Q: What does PET-OMAD-S (machine-learned potential) give for CuAgI₂ (space group P-4m2, #115) (remark: doubtful: the cell and its end members may not have kept one structure)?
A: The ΔH_mix relative to CuI (F-43m) and AgI (F-43m) is 7.100 meV/atom.